Q: What does rev-vdW-DF2//r2SCAN+rVV10 give for the reaction Sc* + F* + H2O(g) → Sc(OH)* + HF(g) at a top Sc atom (originally bonded to 5 F) on ScF3(100) at its fivefold site (1.62 nm² cell) (remark: not checked against measurements; includes a rearrangement of the surface)?
A: The reaction energy of the ligand's uptake is 0.47 eV.

Task: estimate the RPBE//r2SCAN+rVV10 result for the etch step (*O)SiF3 + HF(g) + H2O(g) → *OH + H2O(g) + SiF4(g) (HF breaking the last Si-O back bond, with H2O as the proton's relay; once the site has reacted with 2 HF) on hydroxylated (101) surface of α-cristobalite SiO2 with 4.9 single silanol groups nm⁻² (1.63 nm² cell) (remark: not checked against measurements).
Answer: pre-reaction coadsorption energy of both molecules, negative when bound -0.72 eV, ΔE_rxn (separated reactants → separated products) -0.46 eV, best-site net reaction energy including product desorption, relative to the separated reactants -0.52 eV, energy of the adsorbed products relative to the separated reactants, before desorption -0.62 eV and combined desorption energy of the two gas-phase products 0.16 eV

Q: What does PBEsol give for the band of the Al-Cl stretch of Cl bonded to Al and Mo (the higher in wavenumber of 2 such; 2 modes per cell) at the reacting site after the step MoCl4* → MoCl3* + Cl* (earlier: MoCl5 dissociates at its bond to Cl) on pristine Al(111) slab (1.1 nm² cell) (remark: the product may have lower forms)?
A: The average length of the stretching bonds is 2.211 Å.

Q: What does HSE06 on r2SCAN geometries give for a Zn atom (bonded to 5 O at 1.90 to 2.44 Å) in amorphous In-Zn oxide (In:Zn = 1:2) (defect-free, quenched sample 7) (remark: such values missed their lab check; a learned potential made the glass)?
A: The zinc-67 quadrupolar coupling C_Q is -15.0 MHz.

Q: What does PBEsol give for the band of the scissor of NH2 bonded to Si (7 modes per cell) at the reacting site before the step N-H* + MoF6 → N-MoF5* + HF on (0001)-oriented β-Si3N4 with 6.0 NH2 and 6.0 NH surface species per nm² (1.5 nm² cell) (remark: not checked against measurements; other bonds also changed, which the equation doesn't show; rough, from few k-points)?
A: The sum of the two in-plane components of the infrared intensity per cell is 52 km/mol.

Task: estimate the LAK on r2SCAN geometries result for a Ga atom (bonded to 4 O; 3.42 Å from the defect) at interstitial H (charge -1; as H on metal; nearest metals In at 1.9 Å, Ga at 1.9 Å, Zn at 2.0 Å, Ga at 3.1 Å and Ga at 3.3 Å) in amorphous oxide with a metal composition of In:Ga:Zn = 1:3:2 (remark: such values missed their lab check; a learned potential made the glass; usually not the lowest form at this charge).
Answer: ⁷¹Ga quadrupole coupling C_Q (eQV_zz/h) -17.1 MHz

Task: estimate the r2SCAN result for sigma-9 (221)[1-10] symmetric tilt grain boundary in bcc W containing Cl (one solute atom per 0.90 nm²) (remark: not checked against measurements).
Answer: solute energy at the most stable free-surface site on either side of the fracture, relative to substitutional solution in bulk W (negative = segregates) -8.02 eV

Q: What does RPBE + harmonic transition-state theory on rescaled rev-vdW-DF2 geometries and vibrations give for inward diffusion of Cl at the Si-terminated C49-TiSi2(021) surface (axes a < c < b, 1.2 Cl atoms/nm², from its most stable site on the surface to that up to 2.37 Å deep) (remark: not checked against measurements; the real surface would probably be partly covered by its own adatoms; the saddle leads to a state with a displaced host atom)?
A: The rate constant at 200 °C expressed as log₁₀(k/s⁻¹) is -58.7, the rate constant at 300 °C expressed as log₁₀(k/s⁻¹) is -46.3 and the rate constant at 400 °C expressed as log₁₀(k/s⁻¹) is -37.7.

Task: estimate the B3LYP-D4/C-PCM result for HBr-mediated Ti–O bond scission in the TiO2 model cluster Ti(OH)3-OTi(OH)3 in water (3 further explicit waters, etchant at 1 mol/L, its parts already together, a path on which the metal first binds the new group) (remark: this method missed its lab check; rough, as its top isn't a saddle; the metal has fewer neighbors than in many solids, so may react far more easily than its film; the metal may hold too few waters; ωB97M-V's barriers on metals are below measured ones; forms with a further bridge, which can be much lower, were left out).
Answer: rise in G at 25 °C evaluated between the same two points as the ωB97M-V barrier 46.0 kJ/mol

Q: What does TASK give for S on Si's site with added H near the HfO2/SiO2/Si0.75Ge0.25(001) interface, with Si0.75Ge0.25 strained to Si (2.5 Å into the Si0.75Ge0.25 from interface 1, the upper (001) face of Si0.75Ge0.25 against SiO2) (remark: one site in one model; includes a wider rearrangement of the stack; the same calculation in HSE06 missed its lab check)?
A: The energy of the 0/-1 transition level relative to the valence-band edge of Si0.75Ge0.25 is 0.76 eV.

Q: What does r2SCAN molecular dynamics give for one impact of a neutral 50 eV Ar atom on bare Si0.5Ge0.5(100), with buckled dimers (p(2×2)) (incident at 75° from the normal, on a line that passes 1.37 Å from Ge 1.4 Å below the top and 1.78 Å from Si 0.9 Å below the top, slab at 0 K, depths below the host's highest atom, negative above it) (remark: one trajectory, not a mean)?
A: The potential energy change ΔV at 201.9 fs along the trajectory is 1.90 eV and the potential energy change ΔV at 242.6 fs along the trajectory is 1.58 eV.

Task: estimate the r2SCAN result for CdTe (cadmium telluride) (F-43m, #216) (in biaxial tension in (100), equal strains in the plane, free along its normal).
Answer: strain along the plane normal under 12% biaxial strain -18.6 %, strain along the plane normal under 14% biaxial strain -21.8 %, strain along the plane normal under 16% biaxial strain -24.8 % and strain along the plane normal under 18% biaxial strain -27.3 %

Q: What does r2SCAN give for ZrN (zirconium nitride) (Fm-3m, #225) (in tension along [111], other stresses relaxed) (remark: past the first instability in r2SCAN)?
A: The volume change at 50% tensile strain is 35.2 %.

Q: What does r2SCAN give for an In atom (with a share of the trapped electrons; neighbours O at 2.14, 2.15, 2.16 and 2.25 Å; nearest metal Zn at 2.55 Å; 2.93 Å from the defect) at interstitial H (charge -1; as a hydroxyl; nearest metals Ga at 2.5 Å, In at 2.7 Å, Ga at 2.7 Å, In at 2.9 Å and Ga at 3.1 Å) in amorphous In-Ga-Zn oxide (In:Ga:Zn = 3:1:1) (remark: not checked against measurements; a learned potential made the glass; it may ionize in a larger cell; metals trap two of the electrons, and in HSE06 such forms are almost never as stable as charge +1; includes a lasting rearrangement of the glass; without the cell's charged background, about 0.2 eV higher per unit of positive charge; with the core hole its sign may differ)?
A: The In 1s binding energy shift without final-state effects, relative to the In average in the defect-free film is 0.10 eV and the initial-state chemical shift of the In 1s XPS binding energy from the same atom's defect-free value is 0.31 eV.

Task: estimate the r2SCAN+rVV10 result for a neutral Si atom on As's site in clean GaAs(110) surface (1.35 nm² cell) (remark: this method missed its lab check).
Answer: ΔE_seg from layer 6 to the surface layer, negative when the atom prefers the surface layer 0.06 eV, segregation energy from the sixth atomic layer to the second atomic layer, negative if favourable -0.04 eV, E_seg(6→3), negative = favourable 0.00 eV and ΔE_seg (L6 → L4), <0 favourable -0.03 eV

Task: estimate the HSE06-D3(BJ)//r2SCAN+rVV10 with a ωB97M-V cluster correction result for the reaction GeH3SiH3(g) + H* → GeH3* + SiH4(g) (exchange with a surface group; the molecule's Ge atom gives one of its own H atoms to the leaving group, and takes the surface's) at a surface Si atom on Si(111) with hydrogen termination (1.15 nm² cell) (remark: not checked against measurements).
Answer: ΔE_ads of the pre-reaction complex (negative when bound) -0.31 eV, ΔE_rxn (separated reactants → separated products) -0.40 eV, energy of reaction with all products still adsorbed, relative to the isolated reactants -0.61 eV and volatile by-product desorption energy 0.22 eV